Calculated properties

formula & symmetry & case & functional & remark & result \\
\hline
wurtzite BeO & #186 & substitutional phosphorus on the oxygen site, charge state q = 0, spin S = 1/2, defect density 1×10²⁰ cm⁻³ & HSE06 (partly with r2SCAN force constants) + T-matrix and Boltzmann transport & the same calculation in r2SCAN missed its lab check; leaves out scattering by the defect's spin or reorientation; the change in the bonds probably reaches beyond the atoms calculated; from a small supercell, whose images affect the defect strongly & mean defect scattering rate of 3 THz phonons 5.0 ns⁻¹; mean defect scattering rate of 4 THz phonons 25 ns⁻¹; mean defect scattering rate of 6 THz phonons 180 ns⁻¹; mean defect scattering rate of 8 THz phonons 260 ns⁻¹; mean defect scattering rate of 12 THz phonons 140 ns⁻¹; mean defect scattering rate of 16 THz phonons 140 ns⁻¹ \\
O on S's site in free-standing monolayer GeS (puckered) & - & - & r2SCAN+rVV10 & the carrier is lower when delocalised; the same atoms are lower as another defect; such values missed their lab check & ε(+2/0) − E_v -1.10 eV; E_c − ε(+2/0) 3.08 eV; (+2/0) transition level referenced to vacuum -6.44 eV \\
Co(iPr-amd)2 adsorbed on Si-terminated CoSi2(111) precovered with 16.1 Si per nm² & - & 1.49 nm² cell, iPr-amd: N,N'-diisopropylacetamidinate & rev-vdW-DF2 & - & net Bader charge of the adsorbate 0.14 e; adsorption-induced work function change -1.46 eV; largest harmonic frequency of the adsorbed species 3073 1/cm \\
Ni2Al3 & #164 & substitutional ruthenium on the aluminum site, Al site, Wyckoff position 2d & LAK + defect scattering theory & not checked against measurements & orientationally averaged specific residual resistivity (dilute limit) 63.0 μΩ cm per at.% \\
O vacancy–H complex near the amorphous Al2O3/bixbyite In2O3(001) interface & - & in bixbyite In2O3, 2.4 Å from interface 1 & DFT-r2SCAN & one site in one model; the passivant doesn't stay bonded at the defect; its depth differs with its charge; not checked against measurements & binding energy (positive if bound) relative to interstitial H 7.3 Å into the bixbyite In2O3 (Fermi level at the VBM of bixbyite In2O3) -0.05 eV; binding energy (positive if bound) relative to interstitial H 7.3 Å into the bixbyite In2O3 (Fermi level at mid-gap of bixbyite In2O3) -0.05 eV \\
Si & Fd-3m & ordered alloy with C on 1 of 8 Si sites, neutral Si7C cell of symmetry P-43m, in tension along [111], other stresses relaxed & DFT-r2SCAN & - & σ_true (tension, ε = 12.5%) 18.8 GPa; σ_true (tension, ε = 13.1%) 18.6 GPa; σ_true (tension, ε = 13.8%) 18.2 GPa; σ_true (tension, ε = 15%) 16.6 GPa \\
otherwise clean Si0.5Ge0.5(001)-2×1, strained to the lattice of Si (−2.0%) & - & reaction SiCl3* → SiCl2* + Cl* (decomposition of an adsorbed fragment; the group's Cl moves to a surface Si atom that is two bonds from its site, and its Si atom bonds to a surface Ge atom that is two bonds from its site) at the two atoms of one dimer (Si-SiCl3 and Si-Cl), 2.36 nm² cell & HSE06-D3(BJ)//r2SCAN+rVV10 & not checked against measurements; one random arrangement of the alloy; the reference surface relaxed to a lower form & reaction energy to the product, at the best site found -0.40 eV \\
α-Al2O3 & #167 & oxygen interstitial, spin state with total moment 1 μB for defect charge +1 and 0 μB for defect charge 0 & DFT-r2SCAN & such values missed their lab check & effective mode energy in charge state +1, one-dimensional +1/0 configuration coordinate 41 meV; structural relaxation energy of the q = 0 state from the atomic positions of the q = +1 state 1.68 eV; S (q = 0, from the q = +1 geometry) 28; effective mode energy in charge state 0, one-dimensional +1/0 configuration coordinate 53 meV; PL FWHM (0 K, electron capture, initial charge +1) 0.50 eV \\